First-principles data

Formula  Symmetry  Case  Functional  Remark  Result
reactant complex (RC) for the ligand-exchange reaction RuF5 + Zn(C2H5)2 → Ru(C2H5)F4 + Zn(C2H5)F in the gas phase  -  quartet  ωB97M-V//ωB97X-D3(BJ)  not checked against measurements; spin-contaminated  ΔH(298 K) relative to separated reactants -201.2 kJ/mol
Cu  No. 225  compressive loading in the [111] direction, uniaxial stress state  DFT (PBEsol)  past the first instability in r2SCAN  σ$_{true}$ (compression positive) at compressive strain ε = 14% 30.1 GPa; σ$_{true}$ (compression positive) at compressive strain ε = 16% 31.0 GPa; σ$_{true}$ (compression positive) at compressive strain ε = 18% 30.8 GPa; σ$_{true}$ (compression positive) at compressive strain ε = 20% 28.5 GPa
nitrogen vacancy near the interface of (0001)-oriented Al$_{0.25}$Ga$_{0.75}$N with Al$_{2}$O$_{3}$  -  z = 4.0 Å into the Al$_{0.25}$Ga$_{0.75}$N from interface 1, Al$_{0.25}$Ga$_{0.75}$N Ga face (0001) against Al$_{2}$O$_{3}$, coordinated by 2 Al and 2 Ga  TASK  one site in one model; shallow levels aren't counted  q(E$_{F}$ = E$_{VBM}$), Al$_{0.25}$Ga$_{0.75}$N 3 e; q (E$_{F}$ at Al$_{0.25}$Ga$_{0.75}$N CBM) -1 e
TiBr4 adsorbed on hydroxylated α-Al2O3(0001), with 15.3 bridging OH per nm²  -  coverage 0.73 per nm², intact  r²SCAN+rVV10  -  net charge of the adsorbed species by Bader partitioning -0.16 e; adsorbate-induced shift of the vacuum level 1.88 eV